{"formula": "Be-doped InAs (F-43m, 5.6×10²⁰ cm⁻³, 3.12% of In sites substituted)", "case": "periodic dopant array, charge state q = 0, cell fixed to the undoped r2SCAN+rVV10 lattice, no SOC", "xc": "TASK on r²SCAN geometries", "remark": "not checked against measurements", "rigid-band EV − EF of the undoped host at the same hole density [eV]": 0.188, "Fermi-level density of states N(EF) for the same number of holes in rigid host bands [per eV per cm³]": 4.5e+21}
{"formula": "2H-MoTe2:Ta (P63/mmc, [Ta] = 4.1×10²⁰ cm⁻³, 3.12% of Mo sites)", "case": "layered bulk, periodic dopants (q = 0), undoped r2SCAN+rVV10 cell, w/o SOC", "xc": "LAK on r²SCAN+rVV10 geometries", "remark": "not checked against measurements", "rigid-band EV − EF of the undoped host at the same hole density [eV]": 0.104, "Fermi-level density of states N(EF) for the same number of holes in rigid host bands [per eV per cm³]": 7.1e+21}
{"formula": "Cd-doped GaAs (F-43m, 3.4×10²⁰ cm⁻³, 1.56% of Ga sites substituted)", "case": "periodically repeated neutral dopants, lattice constants fixed at the undoped r2SCAN values, no SOC", "xc": "TASK on r²SCAN geometries", "remark": "not checked against measurements", "EV − EF [eV]": 0.142, "E_CBM − EF [eV]": 1.632}
{"formula": "heavily boron-doped 3C-SiC (F-43m, doping concentration 3.0×10²¹ cm⁻³, 6.25% C-site substitution)", "case": "periodically repeated neutral dopants, lattice constants fixed at the undoped r2SCAN values, no SOC", "xc": "LAK on r²SCAN geometries", "remark": "not checked against measurements", "εv − εF for the undoped host with a jellium background at matched hole concentration [eV]": 0.265}
{"formula": "Mg-doped InAs (F-43m, 6.6×10²⁰ cm⁻³, 3.7% of In sites substituted)", "case": "periodic dopant array, charge state q = 0, cell fixed to the undoped r2SCAN+rVV10 lattice, no SOC", "xc": "r2SCAN", "remark": "not checked against measurements", "rigid-band EV − EF of the undoped host at the same hole density [eV]": 0.203, "Fermi-level density of states N(EF) for the same number of holes in rigid host bands [per eV per cm³]": 5e+21}
{"formula": "2H-WSe2:Nb (P63/mmc, [Nb] = 5.0×10²⁰ cm⁻³, 3.12% of W sites)", "case": "layered bulk, periodic dopants (q = 0), undoped r2SCAN+rVV10 cell, w/o SOC", "xc": "LAK on r²SCAN+rVV10 geometries", "remark": "not checked against measurements; the sampled k-points may miss some valleys", "EV − EF [eV]": 0.235, "E_CBM − EF [eV]": 1.402}
{"formula": "2H-WS2:Nb (P63/mmc, [Nb] = 5.7×10²⁰ cm⁻³, 3.12% of W sites)", "case": "layered bulk, periodic dopants (q = 0), undoped r2SCAN+rVV10 cell, w/o SOC", "xc": "r²SCAN on r²SCAN+rVV10 geometries", "remark": "not checked against measurements", "EV − EF [eV]": 0.328, "E_CBM − EF [eV]": 1.443}
{"formula": "GaAs (F-43m) with Ge on 3.12% of the As sites (6.9×10²⁰ cm⁻³)", "case": "periodic array of neutral dopants, at the undoped r2SCAN lattice, no spin-orbit coupling", "xc": "r2SCAN", "remark": "not checked against measurements", "rigid-band EV − EF of the undoped host at the same hole density [eV]": 0.225, "Fermi-level density of states N(EF) for the same number of holes in rigid host bands [per eV per cm³]": 4.7e+21}